Calculated properties

Task: estimate the LDA result for BaSrHfS4 in Cmmm (remark: doubtful).
Answer: hole mass (harmonic mean over directions) 0.810 m_e

Q: What does rev-vdW-DF2 give for TaOBr3 in Aem2 (remark: doubtful)?
A: The hole mass (harmonic mean over directions) is 1.807 m_e.

Q: What does r2SCAN give for MgZn3S3Te in P3m1?
A: The hole mass (harmonic mean over directions) is 0.331 m_e.

Q: What does r2SCAN give for Cs2HgSe2 in C2/m ((001)-plane biaxial strain: -1.2%) (remark: doubtful)?
A: The hole mass (harmonic mean over directions) is 0.850 m_e and the mean in-plane stress, positive in tension is -0.306 GPa.

Task: estimate the BEEF-vdW result for ordered CaYO2I0.5Br0.5 in P4mm (remark: doubtful).
Answer: hole mass (harmonic mean over directions) 1.614 m_e

Q: What does r2SCAN give for RbMgAgTe2 in Cmme?
A: The hole mass (harmonic mean over directions) is 0.643 m_e.

Q: What does r²SCAN+SOC give for PbZrO3 in Amm2 (+0.75% uniaxial strain along [001])?
A: The hole mass (harmonic mean over directions) is 0.618 m_e, the energy relative to the unstrained cell is 0.350 meV/atom and the uniaxial stress, positive in tension is 1.020 GPa.

Q: What does r2SCAN give for β-Ga2Se3 in Cc (-2% uniaxial strain along [001])?
A: The hole mass (harmonic mean over directions) is 0.396 m_e, the energy relative to the unstrained cell is 2.451 meV/atom and the uniaxial stress, positive in tension is -1.496 GPa.

Task: estimate the r2SCAN result for PbHfS3 in R3c (ε_biax = -2.4% in the (0001) plane, all other strains zero).
Answer: hole mass (harmonic mean over directions) 0.624 m_e and mean in-plane stress, positive in tension -5.497 GPa

Task: estimate the vdW-DF result for WInO4 in P-3m1 (remark: doubtful).
Answer: hole mass (harmonic mean over directions) 3.106 m_e

Task: estimate the WC result for ordered PbMgS0.5Se1.5 in P4mm (at a pressure of 3 GPa).
Answer: hole mass (harmonic mean over directions) 0.364 m_e

Q: What does PBEsol give for InAsS4 in I-4?
A: The hole mass (harmonic mean over directions) is 0.894 m_e, the shear modulus (Hill average) is 10.27 GPa, the Young's modulus (Hill average) is 25.77 GPa, the elastic constant C11 is 29.27 GPa and the elastic constant C12 is 4.21 GPa.